Computed values

LDA predicts that barium magnesium gold silicide (Ba2MgAu6Si) (R-3m) (remark: doubtful) has an electronic DOS in a window of about ±0.2 eV centered on the Fermi energy of 0.360 states/eV per atom.

r2SCAN+SOC gives a (110)-oriented surface of La-Ag-Al compound La4AgAl (P4/mmm) (t_film = 10.9 Å) an electronic DOS in a window of about ±0.2 eV centered on the Fermi energy of 1.188 states/eV per atom.

r²SCAN predicts that a (11-20)-oriented surface of molybdenum manganese aluminum carbide (Mo3MnAl2C2) (P3m1) (t_film = 7.4 Å) has an electronic DOS in a window of about ±0.2 eV centered on the Fermi energy of 0.493 states/eV per atom, a spin polarisation near the Fermi level of -4.86 % and a largest atomic spin magnetic moment of 3.322 Bohr magnetons.

HSE06 predicts that the AuV4SiC2 (11-20) surface (P-6m2) (t_film = 5.8 Å) has an electronic DOS in a window of about ±0.2 eV centered on the Fermi energy of 0.530 states/eV per atom.

PBEsol predicts that the Sc5SeS5 (010) surface (P-1) (t_film = 5.5 Å) has an electronic DOS in a window of about ±0.2 eV centered on the Fermi energy of 0.360 states/eV per atom.

BEEF-vdW gives a (001)-oriented surface of Ni-Cu-Sn compound NiCu2Sn4 (C2/m) (t_film = 5.1 Å) (remark: doubtful) an electronic DOS in a window of about ±0.2 eV centered on the Fermi energy of 0.346 states/eV per atom.

BEEF-vdW gives Y4Pd2Ag (R-3m) an electronic DOS in a window of about ±0.2 eV centered on the Fermi energy of 0.817 states/eV per atom.

HISS predicts that the Sr-Mg-Ag compound SrMgAg5 (I-4m2) has an electronic DOS in a window of about ±0.2 eV centered on the Fermi energy of 0.329 states/eV per atom.